DFT results

monoclinic CrSrF$_5$ (space group C2/c)
functional: HSE06
high-frequency dielectric constant ε$_∞$: 2.12
optical index n: 1.46
birefringence: 0.023
below-gap reflectance: 0.034
electronic contribution to the polarizability: 7.11 Å³ per formula unit